At the DFT-LDA level, BiSbSeTe₂ [Cm] (remark: doubtful: it includes the strain energy of another functional's geometry) shows an enthalpy of formation of -0.19 eV per atom.
According to DFT (PBEsol), the Fe₂Ni₃Cu (1 1 0) surface [P4/mmm] (film thickness 10.5 Å) has a calculated energy gap of 0.00 eV.
At the r2SCAN meta-GGA level, the CaRhZn (0 1 0) surface [Pnma] (film thickness 4.4 Å) shows an average distance from each atom to its closest neighbor of 2.569 Å, a film thickness (nucleus to nucleus) of 2.585 Å and a smallest interatomic separation of 2.445 Å.
According to WC, the (010) surface of KRuO3 [P21/c] (8.2 Å film) (remark: doubtful) has an EA of 3.49 eV.
At the AM05 level, the Zr₂TiNi (1 1 0) surface [P4mm] (film thickness 4.4 Å) shows a density of states N(E) averaged over approximately EF ± 0.2 eV of 1.278 states/eV per atom.
According to MS-PBEl, N substituting for O (site 1 of 4) in CdZn6O7 [C2] (14.3% N) has a calculated HOMO-LUMO gap of 0.117 eV.
According to PBEsol+D3(BJ), neutral V(In) in InAl₃P₃As [Cm] (48-atom host supercell) (remark: doubtful: the moment doesn't fit the electron count, so bands are partly filled on this k-mesh) has a calculated maximum bandgap in the neighbourhood of the Fermi energy of 1.107 eV and a calculated HOMO-LUMO gap of 0.000 eV.
According to HSE06+D3(BJ), a 2D sheet of ZrTeHI [R3m] (thickness 1 layer) has an effective mass of electrons of 1.34 m₀.